DFT results

r2SCAN+rVV10 predicts that Na2Sn3S4 [R-3m] has a calculated bandgap energy of 0.00 eV.
PBEsol+DMFT at 600 K with a fixed double counting predicts that Pd<sub>13</sub>As<sub>2</sub> [P-1, no. 2] has a minimum of the magnetic-ion character at the VBM and at the CBM (DMFT, 0 if gapless or if the gap is set by a wide band) of 0.00 %.
DFT (r2SCAN) gives TiNb<sub>3</sub>VTe<sub>4</sub> [Cm, no. 8] a magnetic moment of 0.00 μ_B/atom.
r2SCAN+rVV10 predicts that a MgSn<sub>3</sub>Te<sub>4</sub>(211) slab [Pm-3m, no. 221] has a surface energy γ of 0.37 J m-2.
DFT (r2SCAN) predicts that Pd<sub>3</sub>InSi<sub>4</sub> [Imm2, no. 44] has a magnetic moment of 0.00 μ_B/atom.
DFT (r2SCAN) predicts that Ca3TiO5 [P1] has a D<sub>calc</sub> of 3.29 g/cc, an energy above the convex hull of competing phases of 142 meV per atom and a cohesive energy of 6.00 eV/atom.
r2SCAN+DMFT at 600 K predicts that K<sub>3</sub>Ca<sub>2</sub>Ni<sub>4</sub>Fe<sub>2</sub>O<sub>16</sub> [P-3m1, no. 164] (double counting: following, bands: r2scan, kelvin: 600) has a minimum of the magnetic-ion character at the VBM and at the CBM (DMFT, 0 if gapless or if the gap is set by a wide band) of 0.00 %.
DFT (r2SCAN) predicts that BaMgPb [P4/nmm] has an E<sub>f</sub> of -0.65 eV/atom.
r2SCAN+rVV10 gives Ru<sub>3</sub>Bi<sub>5</sub> [Cmce, no. 64] a magnetic moment of 0.00 μ_B/atom.
G0W0@r2SCAN, before the exciton predicts that LiInSnP<sub>2</sub>S [Pca2<sub>1</sub>, no. 29] has a calculated G₀W₀ quasiparticle gap (excitonic effects neglected) of 2.42 eV.
DFT (r2SCAN) predicts that LaTa<sub>5</sub>N<sub>4</sub> [P2<sub>1</sub>/m, no. 11] has a D<sub>calc</sub> of 13.35 g/cc, an energy above the convex hull of competing phases of 68 meV per atom, a cohesive energy of 7.45 eV/atom and a total density of states (TDOS) at E<sub>F</sub> of 0.31 per eV per atom.
r2SCAN+U gives CsVF3 [P63mc] a bulk modulus B<sub>0</sub> of 50 GPa.
r2SCAN+U predicts that FeSc3O6 [P-1] has a V/N of 11.5 Å³/atom.
DFT-PBEsol gives a half-Heusler TiIrAs(110) slab [F-43m, no. 216] a surface energy γ of 1.98 J m-2.
hybrid DFT (HSE06) predicts that MgZnSe<sub>2</sub> [R3m, no. 160] has a calculated lowest direct bandgap of 2.68 eV and a D<sub>calc</sub> of 4.15 g/cc.
r2SCAN+rVV10 predicts that Cr<sub>2</sub>SnTe<sub>5</sub> [C2/m, no. 12] (remark: the magnetic order is undecided) has a max. atomic moment of 3.24 μ_B, a saturation magnetization of 0.00 T, a magnitude of the spin polarisation P at the Fermi energy of 0.00 % and an energy gain of the FM state over the most stable alternative spin configuration of -3 meV per magnetic atom.
DFT (r2SCAN) gives Mn<sub>3</sub>Ir<sub>9</sub>B<sub>4</sub> [R3m, no. 160] a bulk modulus B<sub>0</sub> of 266 GPa.
DFT (r2SCAN) gives Mn<sub>2</sub>NiCu [I4/mmm, no. 139] a V/N of 12.3 Å³/atom.
r2SCAN+rVV10 gives Th<sub>2</sub>IrH<sub>3</sub>O<sub>2</sub> [Immm, no. 71] a magnetic moment of 0.00 μ_B/atom.
DD-r2SCANH with spin-orbit coupling gives RhSbSe [P2<sub>1</sub>3, no. 198] a calculated bandgap energy of 1.04 eV.
DFT (r2SCAN) predicts that an orthorhombic Ca<sub>2</sub>Si(100) slab has a surface energy γ of 0.75 J m-2.
r2SCAN+U predicts that CuCd<sub>4</sub>O<sub>5</sub> [C2/c, no. 15] has a V/N of 12.5 Å³/atom.
DFT (r2SCAN) predicts that Nb<sub>3</sub>In<sub>6</sub>Si [P2/m, no. 10] has an E<sub>f</sub> of -0.15 eV/atom.
r2SCAN+U gives VWO4 [I41md] a D<sub>calc</sub> of 7.57 g/cc and a total density of states (TDOS) at E<sub>F</sub> of 0.069 per eV per atom.